Computed values

PBE+D3(BJ) gives rhombohedral Zn2AsBr (space group R3m) an E_f of -0.35 eV atom⁻¹. DFT (PBEsol) predicts that HgZn5Te6 (space group Cm) has an E_f of -0.36 eV atom⁻¹. DFT (PBE) gives tetragonal Pd5AlI2 (space group I4/mmm) (remark: doubtful: it includes the strain energy of another functional's geometry) an E_f of -0.44 eV atom⁻¹. r2SCAN+D3(BJ) predicts that an ultrathin sheet of trigonal magnesium alanate (space group P-3m1) (1 layer) has an E_f of -0.02 eV atom⁻¹. DFT (PBEsol) predicts that hexagonal Hf3ZnCo2Ga3 (space group P-6) has an E_f of -0.56 eV atom⁻¹. SevenNet-l3i5 (machine-learned potential) gives monoclinic ordered Hg0.125Zn0.875S (space group Pm) an E_f of -0.71 eV atom⁻¹. DFT (PBE) gives monoclinic CaMgH4 (space group P21/m) an E_f of -0.35 eV atom⁻¹. DFT (PBEsol) gives CoPdSi2 (space group P21) an E_f of -0.52 eV atom⁻¹. DFT (PBE) predicts that tetragonal Li2LuCl5 (space group I4/m) (remark: doubtful: it includes the strain energy of another functional's geometry) has an E_f of -1.98 eV atom⁻¹. PET-MAD-S 1.6 (machine-learned potential) gives monoclinic ordered Ta0.5Nb0.5P (space group Pc) an E_f of -1.06 eV atom⁻¹. DFT (r2SCAN) gives SrRuO3 (space group I4/mcm) (remark: doubtful: it includes the strain energy of another functional's geometry) an E_f of -2.08 eV atom⁻¹. DFT (PBEsol) predicts that Al4AsSb3 (space group Cm) has an E_f of -0.17 eV atom⁻¹. revPBE+D3(BJ) gives Ga2AsCl (space group Pmn21) (remark: doubtful: it includes the strain energy of another functional's geometry) an E_f of -0.42 eV atom⁻¹. DFT (LDA) predicts that rhombohedral ordered In0.5Al1.5O3 (space group R3) (remark: doubtful: it includes the strain energy of another functional's geometry) has an E_f of -3.02 eV atom⁻¹. DFT (r2SCAN) gives monoclinic GaScAl2O6 (space group P21/c) an E_f of -2.94 eV atom⁻¹. DFT (LDA) predicts that trigonal GeSi3C3Sn (space group P3m1) has an E_f of 0.32 eV atom⁻¹. MACE-MPA-0 (machine-learned potential) predicts that wurtzite SnC (space group P63mc) has an E_f of 0.74 eV atom⁻¹. DFT (PBEsol) predicts that monoclinic BaSnO2 (space group P21/c) has an E_f of -2.08 eV atom⁻¹. DFT (PBE) predicts that 1H-CaAlSi (space group P-6m2) has an E_f of -0.38 eV atom⁻¹. DFT (LDA) gives PbSiGe2 (space group R3m) (remark: doubtful: it includes the strain energy of another functional's geometry) an E_f of 0.26 eV atom⁻¹. SevenNet-l3i5 (machine-learned potential) gives orthorhombic NbTiO4 (space group Cmmm) an E_f of -2.71 eV atom⁻¹. LAK gives Ta2O5 (space group C2/m) (remark: doubtful: it includes the strain energy of another functional's geometry) an E_f of -3.18 eV atom⁻¹. Measurements on Ta2O5 (β, orthorhombic) find a formation enthalpy of -2045.3 kJ/mol. PBE+D3(BJ) gives monoclinic SnPtS2Se2 (space group C2/m) an E_f of -0.46 eV atom⁻¹. DFT (LDA) gives monoclinic ordered NbAs0.5P0.5 (space group Cm) (remark: doubtful: it includes the strain energy of another functional's geometry) an E_f of -0.91 eV atom⁻¹. revPBE+D3(BJ) predicts that beta-tridymite silica has an E_f of -2.66 eV atom⁻¹. Experimentally, SiO2 (α quartz, P3121) has a formation enthalpy of -911 kJ/mol (298.15 K). DFT (PBEsol) gives monoclinic HfTi2N3 (space group P2/m) (remark: doubtful: it includes the strain energy of another functional's geometry) an E_f of -1.92 eV atom⁻¹. RPBE gives trigonal Ca2PbF6 (space group P-3m1) (remark: doubtful: it includes the strain energy of another functional's geometry) an E_f of -3.46 eV atom⁻¹. PET-OMat-S (machine-learned potential) predicts that orthorhombic Y2Hf2ZrTi3 (space group Fmm2) has an E_f of 0.16 eV atom⁻¹. rVV10 predicts that trigonal WTi3Se5Te3 (space group P3m1) has an E_f of -0.64 eV atom⁻¹. DFT (LDA) gives double perovskite Ca2ZnWO6 an E_f of -2.86 eV atom⁻¹. vdW-DF2 predicts that Li9BiSb2 (space group Immm) has an E_f of -0.61 eV atom⁻¹. PET-OMat-S (machine-learned potential) predicts that Ge2Sc2Se5 (space group P-3m1) (remark: doubtful: it includes the strain energy of another functional's geometry) has an E_f of -0.98 eV atom⁻¹.